DFT results

WC gives Rb3KC4O4 [Amm2] (remark: doubtful: it includes the strain energy of another functional's geometry) an energy relative to the composition-weighted average of KCO and RbCO in their I4/mmm forms of 4.258 meV atom⁻¹.